DFT results

| Crystal | Case | Method | Remark | Decadic logarithm of the Eyring–Polanyi rate per bond in s⁻¹ at 80 °C with etchant at 1 mol dm⁻³ |
|---|---|---|---|---|
| Si-C bond breaking by HF2⁻ in the water-solvated Si(OH)3-CH3 cluster model of a low-permittivity organosilicate | 2 additional explicit water molecules, 1 M etchant, associative mechanism | PBE0-D3(BJ)/SMD//B3LYP-D4 | this method missed its lab check; the change with temperature is unreliable | -11.4 |
| the aqueous oxidation of the Ge-Ge bond of Ge(OGeH3)(GeH3)2-GeH3 (a cluster model of germanium under its native oxide) by peracetic acid | 3 further explicit waters, etchant at 1 mol/L, multistep oxidation | ωB97M-V/C-PCM//B3LYP-D4 | this method missed its lab check; the change with temperature is unreliable; probably too high, as this functional overestimates saddles with a long O-O bond; ωB97M-V's barriers for Ge and SiGe are far above those from measured etch rates | -6.1 |